With vdW-DF3-opt2, we obtain for CsAgTe (space group P6̄m2) a bulk modulus K of 26 GPa. Calculations on Ra₄Sr₂Se₅S (space group C2/m) with PET-MAD-S 1.6+D3(BJ) (machine-learned potential) yield a bulk modulus K of 39 GPa. With MACE-MPA-0 (machine-learned potential), we obtain for B₃GaP₄ (space group P3m1) a bulk modulus K of 126 GPa. Calculations on Ge₄SSeTe₂ (space group R3̄m) with PET-MAD-S 1.6 (machine-learned potential) yield a bulk modulus K of 56 GPa. Calculations on Lu₂HfN₃ (space group P3̄m1) with HSE yield a bulk modulus K of 218 GPa. Calculations on KLi₆AsO₆ (space group R3̄m) with PET-OMAD-S (machine-learned potential) yield a bulk modulus K of 93 GPa. Calculations on K3Lu3Se2S4 (space group C2/m) with GGA-PBEsol yield a bulk modulus K of 45 GPa. With SevenNet-0 (machine-learned potential), we obtain for K2HgSe (space group Fm-3m) a bulk modulus K of 19 GPa. With GGA-PBEsol, we obtain for MgCdZn₃SSe₄ (space group Cm) a bulk modulus K of 60 GPa. Calculations on In4AlPAs4 (space group I-4m2) with PET-OMAD-S (machine-learned potential) yield a bulk modulus K of 58 GPa. Calculations on Li₂CaThTe₄ (space group P2/m) with CAM-B3LYP yield a bulk modulus K of 29 GPa. Calculations on Nb₂MoPt (space group P4/mmm) with MACE-MPA-0 (machine-learned potential) yield a bulk modulus K of 212 GPa. Calculations on Ru3ZnAl4 (space group Pmmm) with GGA-PBEsol yield a bulk modulus K of 184 GPa. With GGA-PBEsol, we obtain for AgSi2P3 (space group Imm2) a bulk modulus K of 95 GPa. Calculations on MoCuAl4 (space group R-3m) with PET-MAD-S 1.6 (machine-learned potential) yield a bulk modulus K of 103 GPa. Calculations on Hf₂RuRh (space group Fm3̄m) with GGA-PBEsol yield a bulk modulus K of 206 GPa. With PET-OMat-S (machine-learned potential), we obtain for La2GaSn2Ge (space group P-6m2) a bulk modulus K of 51 GPa. Calculations on Zr₅TaC₂N₄ (space group P6̄m2) with GGA-PBEsol yield a bulk modulus K of 263 GPa. With GGA-PBEsol, we obtain for Ti3Nb2Pd (space group P4/mmm) a bulk modulus K of 155 GPa. With PET-MAD-S 1.6 (machine-learned potential), we obtain for ZrTiPd₂Cu₂Al₂ (space group P4̄m2) a bulk modulus K of 144 GPa. Calculations on Cd₃In₃P₃SeS₂ (space group Cm) with HISS yield a bulk modulus K of 68 GPa. With PET-OMat-S (machine-learned potential), we obtain for MgZr₃Pt₂CuAl₂ (space group Amm2) a bulk modulus K of 124 GPa. With PET-OMat-S (machine-learned potential), we obtain for BaNi₂Si (space group Pmmn) a bulk modulus K of 61 GPa. With rVV10, we obtain for SnSbSe₃ (space group R3̄) a bulk modulus K of 31 GPa.